Simulation summary

compound; space group; system; functional; remark; result
rhombohedral LaY₂ScIn₄; R-3m, no. 166; neutral In-on-Y antisite defect, supercell size: 32 atoms; r2SCAN+SOC; -; D(E) averaged from about 0.4 eV below to about 0.4 eV above E_F 0.649 states/eV per atom
Ba2Ga2Al2Se7S; Cm; -; DFT (r2SCAN); -; volume 28.9 Å^3/atom
Rb2CdFCl3; Immm; -; DFT (PBEsol); -; "hole eff. mass (directional harmonic avg.) 1.046 mₑ; Hill-averaged shear modulus G_H 10.24 GPa; Young's modulus (Voigt–Reuss–Hill average) 27.19 GPa; Hill-averaged Poisson ratio 0.328; polycrystalline longitudinal sound velocity 3.336 km/s"
W6Ag; C2/m; (110) surface, 8.1 Å film; hybrid DFT (HSE06); doubtful: it includes the strain energy of another functional's geometry; E_surf 3.58 J/m^2
tetragonal EuMg₂H₆; P4/mmm, no. 123; substitutional Co on the Mg site, 1/8 substitution; DFT (PBEsol); -; "a 3.625 Å; lattice parameter c 7.850 Å; average distance from the dopant site to its 5 nearest neighbors 1.644 Å; relative change in volume per atom -3.972 %"
tetragonal AgCu₄(110); P4/mmm, no. 123; film thickness 7.6 Å; EAM (force field); -; E_surf 1.18 J/m^2
Al2SiTe; I-42d; Zn substituting for Al, 1 in 16; DFT-LDA; -; "theoretical largest eigenvalue gap in the neighborhood of the Fermi level 0.878 eV; theoretical energy separation between the highest filled and lowest empty states 0.000 eV"
orthorhombic ordered AlP₀.₈Sb₀.₂; Imm2, no. 44; -; DD-RSH-CAM; -; theoretical band gap E_g 1.21 eV
triclinic Zr₃TiMo₂N₆; P-1, no. 2; neutral Mo-on-Zr antisite defect (site 2 of 2), supercell size: 36 atoms; MS-B86bl; -; D(E) averaged from about 0.4 eV below to about 0.4 eV above E_F 0.379 states/eV per atom
monoclinic Fe₃Sn₄; C2/m, no. 12; neutral interstitial Sn, supercell size: 28 atoms; DFT (PBEsol); -; "D(E) averaged from about 0.4 eV below to about 0.4 eV above E_F 0.694 states/eV per atom; spin polarization near the Fermi level -2.52 %; total spin magnetic moment of the cell 1.913 Bohr magnetons; largest atomic spin magnetic moment 2.125 Bohr magnetons"
monoclinic Ge₆S₃Se₂Te; Cm, no. 8; -; DFT (PBEsol); -; bulk modulus K 31 GPa
orthorhombic Pd₂In; Pnma, no. 62; substitutional Ni on the Pd site (site 1 of 2), 1/16 substitution; hybrid DFT (HSE06); -; energy of substitution 1.16 eV
trigonal Hf₃Nb₂Mo₃C₄; P3m1, no. 156; substitutional Re on the Mo site (site 2 of 3), 1/12 substitution; DFT (r2SCAN); -; "a 3.138 Å; lattice parameter c 19.90 Å; average distance from the dopant site to its 6 nearest neighbors 2.201 Å; relative change in volume per atom 0.153 %"
tetragonal SrPt₂ZnIn; I-4m2, no. 119; neutral vacant Pt site, supercell size: 25 atoms; r2SCAN+SOC; -; D(E) averaged from about 0.4 eV below to about 0.4 eV above E_F 0.431 states/eV per atom
monoclinic CoS₂Cl₂(001); C2/m, no. 12; film thickness 7.0 Å; DFT (PBEsol); -; work function φ 5.82 eV
monoclinic In₆NP₃As₂; Cm, no. 8; neutral vacant P site (site 2 of 3), 36 atoms per supercell, pure elements as reference; PET-OMat-S (machine-learned potential); -; formation enthalpy 1.68 eV